DFT results

Calculations on P-6m2 WN(10-10) on Imma MgB7(010) with r²SCAN+rVV10 yield a smallest cross-interface atomic separation of 1.54 Å and an interface dipole Δ of 1.65 eV.

Calculations on Pnma Ni2Si(100) on P21 HfZrO4(001) [ferroelectric hafnia (100)] with r²SCAN+rVV10 yield a smallest cross-interface atomic separation of 1.90 Å and an interface dipole Δ of -0.162 eV.

With r²SCAN+rVV10, we obtain for Pm-3m PrCd(110) on Fm-3m KF(100), fit 2 a smallest cross-interface atomic separation of 2.53 Å and an interface dipole Δ of 3.30 eV.

Calculations on Fm-3m Cs2PbCl6(110) on Pn-3m Cu2O(110) with r²SCAN+rVV10 yield a smallest cross-interface atomic separation of 2.10 Å.

With r²SCAN+rVV10, we obtain for LaSb(100) [Fm-3m] on top of BaS(100) [Fm-3m] a smallest cross-interface atomic separation of 3.11 Å and an interface dipole Δ of 1.48 eV.

Calculations on Ta(110) [Im-3m] on top of Sc2Te3(001) [Fddd] with r²SCAN+rVV10 yield a smallest cross-interface atomic separation of 2.80 Å and an interface dipole Δ of 0.341 eV.

Calculations on NbP(001) [I4_1md] on top of Ag2GeO3(001) [P2_12_12_1] with r²SCAN+rVV10 yield a smallest cross-interface atomic separation of 2.12 Å and an interface dipole Δ of -1.34 eV.

Calculations on Be(0001) [P6_3/mmc] on top of Si2N2O(010) [Cmc2_1] with r²SCAN+rVV10 yield a smallest cross-interface atomic separation of 1.71 Å and an interface dipole Δ of 0.655 eV.